Formula  Space group  System  Method  Remark  Result  measured
monoclinic CuTe2Se2  C2/c  -  DFT-LDA  -  D(E) averaged from about 0.2 eV below to about 0.2 eV above EF 0.403 states/eV per atom  -
monoclinic Mn2Fe3Ni2(100)  C2/m  4.9 Å slab  GGA-PBEsol  not the ground state  net magnetic moment μ 1.15 μB per atom  -
CuPt-ordered GaP0.5As0.5(11-20)  -  3.9 Å slab  DFT-LDA  -  E_vac − E_CBM 3.98 eV  -
rhombohedral RbPt2Se3  R-3m  neutral Se monovacancy, 24 atoms/cell  DD-r2SCANH  -  calculated largest Eg near the Fermi energy 0.641 eV; calculated electronic gap between occupied and empty levels 0.641 eV  -
cubic TiAuAl(110)  F-43m  10.7 Å slab  EV93  -  WF 3.63 eV  -
rhombohedral Ti2Pt3Zn2(0001)  R-3m  6.6 Å slab  r²SCAN  -  surface energy γ 1.03 J/m²  -
infinite-layer CaCuO2  -  Ta dopant on a Cu site, substituted fraction x = 1/8  GGA-PBEsol  -  D(E) averaged from about 0.4 eV below to about 0.4 eV above EF 0.197 states/eV per atom  -
Mg2Sc2Pt3  R-3m  (11-20) surface, 9.1 Å film  DFT-LDA  -  WF 3.52 eV  -
USb  Fm-3m  neutral U-on-Sb antisite, 32-atom cell, Sb-rich  GGA-PBEsol  -  E_f 0.38 eV  -
orthorhombic CoRuPt2Ni6Al6  Imm2  -  SOGGA  -  D(E) averaged from about 0.4 eV below to about 0.4 eV above EF 0.653 states/eV per atom; mixing energy relative to CoPtNi3Al3 and RuPtNi3Al3 in the Amm2 structure 1.223 meV per atom  -
hexagonal Zr3Ti3Ge2Si(10-10)  P-62m  6.1 Å slab  HISS  doubtful: it includes the strain energy of another functional's geometry  surface energy γ 2.44 J/m²  -
monoclinic In3Al5PAs7  Cm  Zn dopant on an Al site (site 2 of 5), substituted fraction x = 1/15  MACE-MPA-0 (machine-learned potential)  -  energy of substitution 0.68 eV  -
rhombohedral Ru3Co5Si8  R3  neutral Ru-on-Co antisite defect (next to 7 Si), 32 atoms/cell  r²SCAN  -  D(E) averaged from about 0.4 eV below to about 0.4 eV above EF 0.249 states/eV per atom; degree of spin polarisation around EF -20.75 %; total magnetization of the cell 7.002 Bohr magnetons; largest single-site spin moment (m_max) 0.975 Bohr magnetons  -
La10ZnAgPb6  P-31m  -  GGA-PBEsol  -  bulk modulus B 51 GPa  -
cubic LaYPdCu  F-43m  Ni dopant on a Cu site, substituted fraction x = 1/8  GGA-PBEsol  -  energy of substitution -0.23 eV  -
rhombohedral Sc4Pt3Ag  R-3m  -  r²SCAN  -  cell length a 4.679 angstrom; unit-cell edge length c 22.97 angstrom  -
Ti2AlC  R3m  (11-20) surface, 6.1 Å film  r²SCAN  -  calculated electronic band gap 0.00 eV  bulk Ti2AlC (MAX phase, P63/mmc): band gap = 0 eV (a metal, no gap)
monoclinic ordered Na0.5Li0.5N3  P2/m  -  HSE06+BSE  -  exciton binding energy (lowest direct state) 2.987 eV  -
Sn3Ge4  P-1  Si substituting for Sn (site 3 of 3), 1 in 12  PET-MAD-S 1.6 (machine-learned potential)  -  energy of substitution 0.20 eV  -
IrCoCu2Al6  P3m1  Mn substituting for Ir, 1 in 4  r²SCAN  -  D(E) averaged from about 0.4 eV below to about 0.4 eV above EF 0.354 states/eV per atom  -
orthorhombic NbMo2ReS8  Pmm2  neutral Nb-on-Mo antisite defect (site 1 of 2), 24 atoms/cell  r2SCAN+D3(BJ)  -  mean outward displacement of first-shell atoms from the defect site 0.042 angstrom; largest atomic shift in the host crystal 0.051 angstrom  -
HfZrCS  P63mc  Br substituting for S, 1 in 8  HSE  -  D(E) averaged from about 0.4 eV below to about 0.4 eV above EF 0.214 states/eV per atom  -
monoclinic CaInO2Cl(100)  C2/m  5.4 Å slab  HSE  -  calculated electronic band gap 2.81 eV  -
hexagonal Ti4InSiC2  P-6m2  B dopant on a C site, substituted fraction x = 1/8  r2SCAN+SOC  -  D(E) averaged from about 0.4 eV below to about 0.4 eV above EF 0.370 states/eV per atom  -